First-principles data

- bare TiN(100) surface, surface N atom (bonded to 5 Ti, and to Co of the adsorbate; 0.1 Å below the adsorbate-free surface's top heavy atom) beside intact adsorbed CoCp(CO)2, 0.86 nm⁻² coverage: r2SCAN+rVV10 (remark: partly dissociated, with a bond stretched by over 18%) minimum N–Ti bond length 2.07 Å, longest N-Ti bond distance 2.18 Å, interatomic distance of the N-Co bond (substrate to adsorbate) 1.93 Å